Q: What does PBEsol give for CsRbRhCl4Br2 (I-4m2)?
A: The ΔEf is -1.25 eV per atom.

Q: What does PBEsol give for Ba7Bi3O2 (I4/mmm)?
A: The cell volume per atom is 34.0 Å3/atom.

Task: estimate the AM05 result for Li2PbSnS2Se2 (P-42m) (P2-type order, 67% pairs of dissimilar atoms) (remark: doubtful: it includes the strain energy of another functional's geometry).
Answer: ΔEf -0.73 eV per atom

Q: What does PBEsol give for Zr2CrHf2Mn (Cmcm) (remark: without LO-TO splitting)?
A: The highest optical phonon frequency at Γ is 276 1/cm.

Q: What does PBEsol give for CoCu5Pd3 (Imm2)?
A: The cell volume per atom is 12.5 Å3/atom.

Task: estimate the PET-OMat-S (machine-learned potential) result for Ca2Co3NiSi4 (C222).
Answer: K0 108 GPa

Task: estimate the PET-OMat-S (machine-learned potential) result for ZrTaGaC (P6_3mc).
Answer: total energy with respect to the P-3m1 configuration with 0% unlike-atom pairs -30.65 meV/atom

Q: What does r2SCAN give for Cd3P2O8 (P-1)?
A: The harmonic average of the effective mass of holes over crystal directions is 1.636 m_e, the polycrystalline shear modulus in the Voigt-Reuss-Hill approximation is 22.88 GPa, the aggregate Young's modulus Y (VRH) is 61.75 GPa, the polycrystalline Poisson's ratio ν (Hill average) is 0.350 and the longitudinal sound velocity vl (polycrystalline) is 4.406 km s⁻¹.